Simulation summary

tetragonal VTaSi2SbP (P4mm, tetragonal) by RPA@r²SCAN -> energy of mixing from TaVSi2Sb2 and TaVSi2P2 in the P4mm structure 95.62 meV/atom